Computed values

[DFT (r2SCAN)] Hf8Co4CuRh3 (I4/mmm): total magnetic moment per atom = 0.31 μB/atom
[hybrid DFT (HSE06)] Sc3Pt2Sn3 (P-62m), (10-10) slab, 6.4 Å thick film: theoretical bandgap energy = 0.00 eV
[DD-PBE0] Zn2PBr (I-42d): theoretical largest eigenvalue gap in the neighborhood of the Fermi level = 2.958 eV, theoretical energy gap between occupied and unoccupied states = 2.958 eV
[DFT (PBEsol)] SnGe3Se3Te (Cm), (010) slab, 6.1 Å thick film: specific surface energy = 0.43 J m⁻²
[DFT (PBEsol)] BaCa3Pd (Pm-3m): average DOS within approximately ±0.4 eV of the Fermi level = 0.894 states/eV per atom
[DFT (PBEsol)] Ta7WC4 (Pm), neutral C interstitial, 24-atom cell: average DOS within approximately ±0.4 eV of the Fermi level = 0.325 states/eV per atom
[r²SCAN-L] LaPt4Ni (P6/mmm): enthalpy of formation = -0.75 eV per atom
[DFT (r2SCAN)] P-Ti3AlC, substitutional Mg impurity at the Al site (Mg_Al), on 1 of 8 sublattice sites: energy of substitution = 1.18 eV
[r²SCAN+D3(BJ)] Pd7Al3 (C2/m), (110) slab, 3.9 Å thick film: work function = 4.68 eV
[OFR2] MoAl5 (R-3c), substitutional Bi impurity at the Mo site (Bi_Mo), on 1 of 8 sublattice sites: average DOS within approximately ±0.4 eV of the Fermi level = 0.361 states/eV per atom
[vdW-DF-C09] trirutile zinc tantalate, substitutional Ni impurity at the Zn site (Ni_Zn), on 1 of 4 sublattice sites (remark: doubtful: it includes the strain energy of another functional's geometry): energy of substitution = 1.93 eV
[r²SCAN+D3(BJ)-ATM] Pd5CuAs (P4/mmm), substitutional Ge impurity at the As site (Ge_As), on 1 of 4 sublattice sites: energy of substitution = -0.01 eV